Computed values

stannite-type HgCu2GeTe4 was studied in DFT-PBEsol, where its cell volume per atom equals 28.0 Å^3/atom.